monoclinic magnesium tin zinc selenide Mg2SnZnSe4 (space group C2/m, monoclinic); PET-OMat-S+D3(BJ) (machine-learned potential); bulk modulus 63 GPa
C2F3N (space group P21/c), at 1.5 GPa; HSE06+D3(BJ); calculated smallest direct gap 8.638 eV
Cu4Al (space group P213), +3% biaxial strain in the (001) plane, other dimensions held; PET-OMat-S (machine-learned potential); energy relative to the unstrained cell 18.03 meV/atom; mean in-plane stress, positive in tension 7.170 GPa
tetragonal Y2LaO4I (space group P4/mmm, tetragonal); BEEF-vdW; volume 19.8 Å³/atom
tetragonal intermetallic MgLa2Cu3Al4 (space group P-4m2, tetragonal), -2.4% biaxial strain in the (100) plane; r2SCAN meta-GGA; calculated band gap 0.00 eV
VCu7 (space group Fm-3m); HSE06 hybrid DFT; magnetic moment 0.38 μB/atom
tetragonal nickel aluminum phosphide Ni12AlP3 (space group P4/mmm, tetragonal), +1.6% biaxial strain in the (100) plane, other dimensions held; HSE06 hybrid DFT; calculated band gap 0.00 eV
SnO (space group Pmn21), +3.6% shear strain between [001] and [010]; TASK; hole mass (harmonic mean over directions) 0.734 m_e
orthorhombic niobium hafnium oxide Nb3HfO8 (space group Pmmm, orthorhombic); r2SCAN meta-GGA; longest distance from Hf to its first shell of neighbours 2.067 Å
tetragonal C4H12Cl2CoN20 (space group P4nc, tetragonal); vdW-DF; magnetic moment 0.03 μB/atom
monoclinic C18H10Br2O2S2 (space group P21/c, monoclinic); DFT-LDA; calculated band gap 1.08 eV
orthorhombic calcium nitride CaN6 (space group Fddd, orthorhombic), -2.4% biaxial strain in the (100) plane; LMBJ (remark: doubtful); hole mass (harmonic mean over directions) 4.015 m_e
inverse spinel nickel gallium oxide (space group Imma, orthorhombic); LDA+U; magnetic moment 0.29 μB/atom
rhombohedral intermetallic Mg4PdPt2 (space group R-3m, rhombohedral); r2SCAN meta-GGA; formation energy -0.77 eV/atom
CaAu4Ag2 (space group I4/mmm); DFT (PBEsol); volume 18.9 Å³/atom
double perovskite AgCs2AsCl6; HSE06 hybrid DFT; calculated band gap 2.00 eV